First-principles data

Formula & Space group & System & Method & Remark & Isotropic part of the ²⁹Si hyperfine tensor [MHz] & Anisotropic part b of the silicon-29 hyperfine interaction (where A∥ = a + 2b) [MHz] \\
\hline
4H-SiC & P63mc, #186 & complex of Si on the C site and a vanadium-on-Si substitution, 4H polytype, charge -1, spin 1, on the quasi-cubic site of C and the quasi-cubic site of Si, about C3v symmetry, nucleus: Si with 3 Si at 2.17 to 2.18 Å and 1 V at 2.28 Å, part of the defect, 2.28 Å from the atom with the most spin & DD-PBE0 on HSE06 geometries & the isotropic part lacks core polarization & 34.8 & -0.41 \\